First-principles data

| crystal | symmetry | method | remark | ΔEf [eV atom⁻¹] |
|---|---|---|---|---|
| Sr3CdNb2O9 | P-3m1, trigonal | DFT-LDA | doubtful: it includes the strain energy of another functional's geometry | -3.09 |
| PbAl2HfO6 | P4/mmm, tetragonal | DFT-LDA | - | -3.00 |
| ordered CoGe1.75Si0.25 | C2, monoclinic | GGA-PBE | - | -0.18 |
| LaBiAl2O6 | P-3m1, trigonal | GGA-PBE | - | -2.46 |